Calculated properties

r2SCAN ΔSCF on r2SCAN+rVV10 geometries predicts that an N atom (in Cl3H2MoN; bonded to 2 H and Mo) of the adsorbed product of the step O-MoCl4* + NH3 → O-MoCl3(NH2)* + HCl (earlier: MoCl5 binds at O-H and loses Cl as HCl) on α-cristobalite SiO$_2$(101) slab with single (Q3) silanols at a coverage of 4.9 nm⁻² (coverage 0.61 per nm²) (remark: its lab check passed, but had no case like this; the product may have lower forms) has a BE(N 1s) relative to E$_{vac}$ of the surface prior to adsorption (single-line experimental calibration) of 404.45 eV.
r2SCAN ΔSCF on r2SCAN+rVV10 geometries predicts that a surface N atom (bonded to 2 H and Si, and to Cl of the adsorbate; donating an H bond to N; 0.8 Å below the adsorbate-free surface's top heavy atom) beside intact adsorbed ClF3 on a-Si$_3$N$_4$ with 4.3 NH$_2$/nm² and 4.3 NH/nm² (coverage 0.86 per nm²) (remark: its lab check passed, but had no case like this; one small patch, and a learned potential made the glass; the surface is metastable, as it has a lower form; at best metastable, as a reacted form is lower) has a BE(N 1s) relative to E$_{vac}$ of the surface prior to adsorption (single-line experimental calibration) of 403.56 eV, a N 1s core-level shift with respect to the substrate line of 2.54 eV, an initial-state N 1s chemical shift referenced to the substrate signal of 2.53 eV and a final-state contribution to the N 1s core-level shift relative to the substrate peak of 0.01 eV.